Simulation summary

Formula, Symmetry, Method, Remark, Formation energy [eV atom⁻¹]
BaMgHfTiO6, F-43m, DFT (r2SCAN), -, -3.18
Ta4GeC3, P-43m, PET-OMat-S (machine-learned potential), -, 0.11
ordered Sr0.5Ca0.5TaO3, I-42m, DFT-PBE, -, -2.80
ordered ReS1.5Se0.5, P3m1, MACE-MPA-0 (machine-learned potential), doubtful: it includes the strain energy of another functional's geometry, -0.24
InAl2AsSb2, I-4m2, PET-MAD-S 1.6 (machine-learned potential), -, -0.32
Be4TeSe3, P-43m, DFT-PBE, -, -0.66
ZrSi4Ge5, R3m, MACE-MPA-0 (machine-learned potential), -, 0.09
Sr2ZrNbO6, P4/mmm, DFT (LDA), -, -3.45